At the transition-state theory on RPBE with r2SCAN+rVV10's prefactor level, a Zr adatom on Ru(0001) (remark: the same calculation in r2SCAN+rVV10 missed its lab check on barriers) shows a rate constant k_hop(25 °C) per path, easiest direction of 1.9e+06 s⁻¹, a rate constant k_hop(100 °C) per path, easiest direction of 3.3e+07 s⁻¹, a rate constant k_hop(250 °C) per path, easiest direction of 8.2e+08 s⁻¹ and a rate constant k_hop(400 °C) per path, easiest direction of 4.9e+09 s⁻¹.

According to r2SCAN+rVV10, the band of the scissor of NH2 bonded to Si (2 modes per cell) at the reacting site after the step N-H* + Hf(NMe2)4 → N-Hf(NMe2)3* + HNMe2 on amorphous Si3N4 with 4.3 NH2 and 4.3 NH per nm² (1.2 nm² cell) (remark: not checked against measurements; one small patch, and a learned potential made the glass; the product may have lower forms) has an IR intensity per cell with the field normal to the surface of 17 km/mol.

According to HSE06-D3(BJ)//r2SCAN+rVV10 with a ωB97M-V cluster correction, the reaction O-H* + InMe3 → O-InMe2* + CH4 (first ligand exchange) on dried amorphous SiO2, with strained, exposed Si and 1.4 free OH per nm² (1.45 nm² cell) (remark: r2SCAN+rVV10 missed its lab check on barriers; may bind too strongly, as part of the slab is held; one patch of a glass that a learned potential made) has an E_act (adsorbed reactants → TS) of 0.65 eV and an overall energy barrier including desorption (largest rise from any state to a subsequent one) of 0.65 eV.

At the r2SCAN+rVV10//rev-vdW-DF2 level, Co(CO)4* → Co(CO)3* + CO* on the (110) face of CoAl, Al/Co-terminated, with 4.4 H nm⁻² preadsorbed (0.91 nm² cell) (remark: the same calculation in rev-vdW-DF2 missed its lab check on clean surfaces' barriers; the slab's lower magnetic state isn't used) shows an E_TS − E(gas-phase reactant) of -3.89 eV.

At the hybrid DFT (HSE06) level, a silicon-for-boron substitution paired with a magnesium-for-boron substitution in cubic BN (charge +1, spin 1/2, about Cs symmetry, nucleus: B with 4 N at 1.55 to 1.57 Å, 2.7 Å from the atom with the most spin) (remark: in a test radical the isotropic part was over 25% off the all-electron value) shows a ¹¹B isotropic HFCC of -4.33 MHz and a dipolar hyperfine coupling T of ¹¹B (A∥ = a_iso + 2T) of 0.67 MHz.

According to hybrid DFT (HSE06), N_O point defect close to the interface of amorphous Al2O3 on amorphous In3GaZn2O8 (6.9 Å into the amorphous In3GaZn2O8 from interface 1, at a site bonded to 1 Ga + 1 In + 2 Zn) (remark: one site in one model) has a net spin polarization N↑ − N↓ in charge state +3 of 2 Bohr magnetons, a d_min of the N atom (bond to O, q = +3) of 1.228 Å, an IAO charge of the N atom, charge state +3 of -0.42 e and a largest local magnetic moment by Hirshfeld analysis, on N, charge state +3 of 0.94 Bohr magnetons.

According to hybrid DFT (HSE06), polar orthorhombic (Pca21) HfO2 with Si on 3.12% of the cation sites and Ce on 3.12% of the cation sites (stress-free, one quasi-random Hf30SiCeO64 cell) (remark: not checked against measurements) has a theoretical electronic band gap (counting any defect levels) of 4.12 eV.

At the DFT (r2SCAN) level, an O atom (bonded to 1 Ga and 3 Zn; 3.40 Å from the defect) at an O vacancy holding one H (charge -1; as H on metal; the missing O was bonded to 1 Ga and 2 Zn; nearest metals Ga at 1.8 Å, Zn at 1.9 Å, Zn at 2.5 Å, Ga at 2.9 Å and Zn at 3.4 Å) in amorphous In-Ga-Zn oxide (In:Ga:Zn = 1:3:6) (remark: such values missed their lab check; a learned potential made the glass; it may ionize in a larger cell; metals trap two of the electrons, and in HSE06 such forms are almost never as stable as charge +1) shows a nuclear quadrupole coupling constant C_Q of ¹⁷O of 5.56 MHz and an electric field gradient asymmetry parameter of 0.56.

At the DFT (r2SCAN) level, an O atom (bonded to 3 Ga; 3.00 Å from the defect) at interstitial H (charge +1; as a hydroxyl; nearest metals Ga at 2.4 Å, Zn at 2.5 Å, Zn at 2.6 Å, Ga at 2.7 Å and Ga at 3.0 Å) in amorphous Ga-Zn oxide (Ga:Zn = 2:1) (remark: not checked against measurements; a learned potential made the glass; includes a lasting rearrangement of the glass; without the cell's charged background, about 0.2 eV higher per unit of positive charge; with the core hole its sign may differ) shows an O 1s XPS binding energy shift (initial-state approximation) referenced to the mean of all O sites in the defect-free film of 0.06 eV and an O 1s binding energy shift without final-state effects, relative to the same atom in the absence of the defect of -0.01 eV.

According to DD-PBE0 on HSE06 geometries, a zinc-for-aluminum substitution paired with a lithium-for-aluminum substitution in wurtzite AlN (charge -1, spin 1, about Cs symmetry, nucleus: N with 2 Al at 1.86 Å, 1 Zn at 1.98 Å and 1 Li at 2.15 Å, 3.49 Å from the atom with the most spin) has an isotropic hyperfine parameter A_iso of ¹⁴N of 9.97 MHz, an axial part b of the ¹⁴N hyperfine interaction (A∥ = a_iso + 2b) of 16.9 MHz, a quadrupolar coupling constant C_Q for nitrogen-14 of 5.45 MHz and an atomic spin population (Voronoi partitioning) of 0.733 electrons.

At the hybrid DFT (HSE06) level, a nickel-for-aluminum substitution in Al7BN8 in Cm, monoclinic (an ordered alloy, on the 4b site with 4 N neighbours at a mean 1.90 Å) (remark: less sure for a partly filled d or f shell; the host's gap may be too narrow; this method missed its lab check) shows an ε(+2/0) − E_v of 1.03 eV, an E_c − ε(+2/0) of 4.01 eV, an ε(0/−1) − E_v of 1.84 eV, an E_c − ε(0/−1) of 3.21 eV, an ε(−1/−2) − E_v of 3.98 eV and an E_c − ε(−1/−2) of 1.07 eV.

At the r2SCAN+rVV10 level, the etch step *PH2 + *PH → *P + PH3(g) (PH3 forming from PH2 and a neighbouring PH; once the site has reacted with 3 HCl) on pristine InP(110) surface (1.47 nm² cell) (remark: not checked against measurements; a better way to the gas may need less; a higher saddle may lie on the way; the initial surface may have a lower form; the reference surface relaxed to a lower form; the saddle covers only a later part of the step) shows an overall barrier including desorption (largest rise from any state to a later one) of 1.46 eV.

According to r2SCAN+rVV10, rutile TiO2 with 3 substitutional B_Ti and 1 interstitial B in 12 formula units (lowest arrangement found, stress-free, space group P1) (remark: not checked against measurements; the rutile cell is partly reconstructed; the rutile cell can't hold a distortion that may lower it) has a B effective coordination number of 3.2 and a largest O displacement magnitude u_max from ideal positions of 0.49 Å.

At the r2SCAN + T-matrix level, substitutional iron in c-Si (charge -1, 1 unpaired electron) (remark: not checked against measurements; leaves out scattering by the defect's spin or reorientation; rough, as its electronic state depends on the k-points) shows a minimum resonant phonon-scattering frequency, sharp or broad, from the phase shifts δ(ω) of 1.4 THz.

At the r2SCAN with semicore states level, an O atom (bonded to 2 In and 2 Zn at 1.97 to 2.29 Å) in amorphous multicomponent oxide with In, Ga and Zn cations in a mole ratio of 4:1:1 (defect-free, quenched sample 5) (remark: such values missed their lab check; a learned potential made the glass; the sign means little, as η is near 1) shows a nuclear quadrupole coupling constant C_Q of ¹⁷O of 1.86 MHz.

According to RPBE on rescaled r2SCAN geometries, the substitutional Ru-S pair (both on Mo sites) in Mo in Im-3m, cubic (108-site supercell, 4.65 Å apart, on lattice sites 4.46 Å apart, sharing 1 host neighbour) (remark: the same calculation in r2SCAN missed its lab check on indium's pairs in Cu and Ag) has a binding energy (positive for attraction) of 0.026 eV.

At the HSE06 (partly with r2SCAN force constants) + T-matrix and Boltzmann transport level, a palladium-for-gallium substitution in monoclinic Ga2O3 (octahedral Ga site, charge +1, no free-carrier scattering, 1e20 defects/cm³) (remark: the same calculation in r2SCAN missed its lab check on dopants that give free carriers; the defect's scattering is probably a little low; the longest shear waves are probably too slow) shows a mean phonon-defect scattering rate τ⁻¹ at a frequency of 1 THz of 0.13 ns⁻¹.

At the r2SCAN+rVV10 level, polar orthorhombic (Pca21) Hf0.5Zr0.5O2 with Y on 12.5% of the cation sites and W on 6.25% of the cation sites (stress-free, one quasi-random Hf13Zr13Y4W2O64 cell, uniform polarization reversal with oxygen crossing the cation planes, through Pbcm) (remark: this method missed its lab check; real films switch at far lower fields) shows an intrinsic switching field from the maximum slope of the energy path, forward of 17.6 MV/cm and an intrinsic coercive field from the maximum slope of the switching path, backward of 19.7 MV/cm.

According to r2SCAN+rVV10, the reaction Sr-O + NH3 → Sr-NH2 + H-O of one molecule with one Sr-O bond in a-SrTiO3 (at one 2.54 Å bond picked for a low transition state, with the attacked Sr bonded to 6 O, and the leaving O to 1 Ti and 3 Sr at angles of 98°, 109° and 133° to the bond, with the molecule beside it, before it reacts) (remark: a learned potential made the glass; other bonds change too) has a Sr–O distance (attacked atom to leaving atom) of 2.58 Å, a distance of the molecule's nitrogen atom from the attacked strontium atom of 3.03 Å, a distance d(N–H) between the molecule's N and the H being transferred of 1.03 Å and an interatomic distance between the departing O and the migrating H of 2.09 Å.

At the ωB97X-D3(BJ) level, gaseous BMe3(thf)⁺ (doublet, cation of: trimethyl(tetrahydrofuran)boron) shows a charge on the B atom from Hirshfeld population analysis (HPA) of 0.19 e, a lowest Hirshfeld charge on a single methyl ligand of -0.01 e, a maximum Hirshfeld charge on a single methyl ligand of 0.21 e, a Hirshfeld charge on the tetrahydrofuran ligand of 0.61 e, a Hirshfeld spin density on B of 0.12 and a lowest net spin N_α − N_β on one Me ligand (Hirshfeld partitioning) of 0.06.

At the HSE06 on r2SCAN geometries level, an O atom (bonded to 2 In and 1 Zn; 3.61 Å from the defect) at an O vacancy (charge +2; the missing O was bonded to 1 In, 2 Ga and 1 Zn; nearest metals In at 2.3 Å, Ga at 2.3 Å, Ga at 2.4 Å, Zn at 2.9 Å and Ga at 3.0 Å) in amorphous multicomponent oxide with In, Ga and Zn cations in a mole ratio of 3:2:1 (remark: such values missed their lab check; a learned potential made the glass) shows a nuclear quadrupole coupling constant C_Q of ¹⁷O of 3.84 MHz.

According to LAK on r2SCAN geometries, GaSb (F-43m) with B replacing 3.12% of the Ga atoms (5.5×10²⁰ cm⁻³) (periodic array of neutral dopants, at the undoped r2SCAN+rVV10 lattice, no spin-orbit coupling) (remark: not checked against measurements) has a host-band free-carrier count per dopant of 0.00.

At the CCSD(T)//ωB97X-D3(BJ) level, the gas-phase conversion of SiH(CH3)3 to CH3Si(CH3)2PH2 via protonolysis by PH3 with release of H2 (remark: the same calculation in ωB97M-V missed its lab check on activation energies) shows a singlet TS enthalpy relative to isolated reactants (T = 298 K) of 258.5 kJ/mol.

According to rev-vdW-DF2, the reaction Ir(CH2CHCHCH2)(Cp)* → Ir(CH2CHCHCH)(Cp)* + H* on Ir(100) has a C-H bond length in the transition state (breaking bond) of 1.78 Å, a magnitude of the imaginary frequency at the transition state in the rigid-slab approximation of 296 1/cm, a net atomic Bader charges summed over the adsorbate in the transition state of 0.54 e and a ΔZPE‡ (forward) of -0.08 eV.

At the binary-encounter-Bethe (BEB) theory on G0W0 levels//ωB97X-D3(BJ) level, gaseous Co(acac)(C2H4) (name: (acetylacetonato)(ethylene)cobalt) (remark: not checked against measurements) shows a total EI cross section (8 eV) of 0.0314 Å², a total EI cross section (10 eV) of 0.561 Å², a total EI cross section (12 eV) of 1.50 Å², a total EI cross section (15 eV) of 3.66 Å², a total EI cross section (20 eV) of 8.77 Å² and a total EI cross section (30 eV) of 16.5 Å².

According to PBEsol on HSE06 geometries, an indium-vacancy complex in diamond-cubic Ge (at the measured lattice, charge -2, spin 1/2, about C2h symmetry, nucleus: Ge with 4 Ge at 2.45 to 2.49 Å, 4.61 Å from the atom with the most spin, mean of 2 alike) (remark: probably depends on the cell's size; sensitive to the k-mesh; the isotropic part lacks core polarization) has an isotropic component of the germanium-73 hyperfine tensor of 0.76 MHz and a ⁷³Ge anisotropic hf coupling A_aniso (A∥ = A_iso + 2A_aniso) of 0.10 MHz.

At the RPBE//rev-vdW-DF2 level, the reaction 2 AlH3(N(CH3)3)(g) + 2 WOCl4(g) → W(s) + WO2Cl2(g) + 2 AlCl3(g) + 2 N(CH3)3(g) + 3 H2(g) (remark: this method missed its lab check, putting depositions too far uphill) shows an electronic contribution to the reaction energy of -4.74 eV, a reaction free energy at 200 °C with each gas at 1 bar of -7.42 eV, a reaction free energy at 300 °C with each gas at 1 bar of -7.94 eV and a reaction free energy at 400 °C with each gas at 1 bar of -8.45 eV.

According to HISS, N_O point defect close to the interface of amorphous SiO2 on amorphous InGaZnO4 (0.8 Å into the amorphous InGaZnO4 from interface 1, at a site bonded to 1 Ga + 1 In + 1 Si, Fermi level at the VBM of amorphous InGaZnO4, against N2 molecules and O2 molecules) (remark: one site in one model; includes a wider rearrangement of the stack; not converged with the cell's size; an unsure charge correction; not checked against measurements) has a defect formation energy E_f for q = +5 of -8.60 eV and a defect formation energy E_f for q = +4 of -5.26 eV.

At the ωB97X-D3(BJ) level, the transition state of the gas-phase ligand metathesis of ReF6 with BCl3 yielding ReClF5 and BCl2F (doublet path, step 1 of 2) shows a r(Re–F) of the scissile bond of 1.95 Å, a rhenium-fluorine bond order from Mayer analysis for the bond that the reaction breaks of 0.67, a r(B–Cl) of the scissile bond of 1.83 Å, a boron-chlorine bond order from Mayer analysis for the bond that the reaction breaks of 1.01, a d(Re–Cl) for the bond formed by the reaction of 2.81 Å and a Mayer bond order for the rhenium–chlorine bond established in the course of the reaction of 0.37.

According to RPBE//r2SCAN+rVV10, the etch step *GaCl + *N + HF(g) + HF(g) → *GaCl-F + *N-H + HF(g), where F is shared with Ga and Ga (HF splitting its H-F bond over GaCl and N, with a second HF as the proton's relay) on GaN(0001) at θ(Cl) = 0.75 ML with respect to top-layer Ga (at a site where one N atom starts bonded to Ga at 1.93, Ga at 1.94, Ga at 1.95, Ga at 1.98 Å, 1.05 nm² cell) (remark: not checked against measurements; a better way to the gas may need less; other bonds change too; the polar slab has an unscreened field; the product isn't quite the equation's) has a ΔE_des of the gaseous product of -0.39 eV.

According to LAK on r2SCAN geometries, an O atom (bonded to 2 Ga and 2 Zn; 3.03 Å from the defect) at an O vacancy (charge +2; the missing O was bonded to 1 Ga and 2 Zn; nearest metals Zn at 2.5 Å, Zn at 2.5 Å, Ga at 2.8 Å, Ga at 3.1 Å and Ga at 3.4 Å) in amorphous GaZnO_x (Ga/Zn = 1/1) (remark: such values missed their lab check; a learned potential made the glass; includes a lasting rearrangement of the glass) has a nuclear quadrupole coupling constant C_Q of ¹⁷O of 3.21 MHz.

According to LAK on r2SCAN geometries, an O atom (bonded to 1 In and 2 Ga at 1.84 to 2.13 Å) in amorphous multicomponent oxide with In, Ga and Zn cations in a mole ratio of 2:3:1 (defect-free, quenched sample 6) (remark: such values missed their lab check; a learned potential made the glass) has a nuclear quadrupole coupling constant C_Q of ¹⁷O of 5.94 MHz.